Formula & Case & Functional & Remark & Reaction entropy at 298 K and 1 bar [J/(mol K)] & Zero-point contribution to the reaction enthalpy [kJ/mol] \\
\hline
ligand-exchange pathway from AlCl3 + Al(C2H5)3 to Al(C2H5)Cl2 + Al(C2H5)2Cl in the gas phase & - & ωB97X-D3(BJ) & - & 16.2 & 2.4 \\
the gas-phase oxidative addition Ru(C6H6) + HCl → RuH(C6H6)Cl & - & ωB97X-D3(BJ) (ωB97X-V for some structures) & - & -131.8 & 11.6 \\
gas-phase reaction CoCp2 + Si(OH)(NH2)3 → Co(OSi(NH2)3)Cp + CpH & second reactant: a molecular model of a silanol on nitride; surface modeled: silicon nitride & ωB97X-D3(BJ) & the new group bends back onto the metal, which a surface may not allow; a ground state's spin is unsure & 15.1 & 2.1 \\
gas-phase reaction Ru(tmm)(CO)2 + Si(OH)(CH3)(OSiH3)2 → RuH(OSi(CH3)(OSiH3)2)(tmm)(CO)2 & second reactant: a molecular model of a silanol beside a methyl; surface modeled: a low-k organosilicate; tmm: trimethylenemethane & ωB97X-D3(BJ) & the pair has a much lower bound form, so the molecule may stay on the site instead; a species has a lower, rearranged form; a species is a high-lying triplet, not what would really form & -178.0 & -11.9 \\
homogeneous gas reaction in which Co(CO)2(NO) oxidatively adds CH4 to afford CoH(CH3)(CO)2(NO) & - & ωB97X-D3(BJ) & spin-contaminated; a species has a lower, rearranged form; the path may end in a higher isomer of the product & -149.1 & 2.7 \\
gas-phase abstraction Ru(cymene)(tmm) + OH → Ru(cyclo[C(CH(CH3)2)CHCHC(CH2)CHCH])(tmm) + H2O & cymene: p-cymene, tmm: trimethylenemethane & ωB97X-D3(BJ) & - & 1.1 & -1.6 \\
the gas-phase silylation Pt(CH3)3Cp + SiH4 → Pt(SiH3)(CH3)3 + CpH & - & ωB97X-D3(BJ) & a species has a lower, rearranged form & 37.2 & 3.4 \\
the gas-phase reaction Hf(CH3O)3Cp + Si(O)(OSiH3)2 → Hf(OSi(OSiH3)2(cyclo[CHCHCHCHCH]))(CH3O)3 & second reactant: a molecular model of a silanone, which is an Si=O; surface modeled: silica & ωB97X-D3(BJ) & - & -198.3 & 4.6 \\
the gas-phase ligand exchange MoO2Cl2 + BH3 → MoH(O)2Cl + BH2Cl & - & ωB97X-D3(BJ) & - & 22.7 & 1.4 \\
gas-phase protolysis Rh(C2H4)2Cp + HI → Rh(C2H4)2I + CpH & - & ωB97X-D3(BJ) & - & 33.0 & 8.5 \\
gas-phase silylation Ir(CH2CHCHCH2)Cp + SiH4 → Ir(CH2CHCHCH2)(SiH3) + CpH & - & ωB97X-D3(BJ) & - & 57.4 & -0.8 \\
formation of Ga(C2H4)(C2H5)2 and H2O from Ga(C2H5)3 and OH via gas-phase abstraction & - & ωB97X-D3(BJ) & - & 3.0 & 1.9 \\
addition reaction WO2Cl2 + NH3 → WO(NH2)(OH)Cl2 in the gas phase & - & ωB97X-D3(BJ) & - & -139.2 & 6.2 \\
ligand-exchange pathway from MoF6 + SiH2I2 to MoF5I + SiH2FI in the gas phase & - & ωB97X-D3(BJ) & - & 21.6 & -0.3 \\
the gas-phase protolysis Pt(MeCp)(CH3)3 + CH3CH(CH3)OH → Pt(CH3CH(CH3)O)(MeCp)(CH3)2 + CH4 & - & ωB97X-D3(BJ) & - & -63.5 & -3.3 \\
protolytic elimination of HI from HfI4 + HCl to form HfClI3 in the gas phase & - & ωB97X-D3(BJ) & - & 18.4 & -2.1 \\